{"compound": "Hf3TiPd2", "space_group": "P4mm", "method": "AM05", "density of states N(E) averaged over approximately E_F ± 0.4 eV [states/eV per atom]": 0.728}